Computed values

When a Si dangling bond (backed by two Si and one Ge, a centre of the Pb family) near the interface of SiO<sub>2</sub> on fully strained Si<sub>0.75</sub>Ge<sub>0.25</sub>(001) (a<sub>∥</sub> = a_Si) (0.9 Å into the Si0.75Ge0.25 from interface 1, total charge 0, reaction: Si-H + HF → Si-F + H2) is calculated with HISS (remark: one path at one site in one model; the products have a lower arrangement; not checked against measurements), the energy of the final state relative to the neutral passivated site alone and HF in the gas is -0.57 eV.